SevenNet-0 (machine-learned potential) run on Hf3Ru4Zn [R-3m], ε_biax = +3% in the (0001) plane finished: volume = 17 Å³ per atom
PET-MAD-S 1.6 (machine-learned potential) run on Cu3W13 [Amm2] finished: volume = 15 Å³ per atom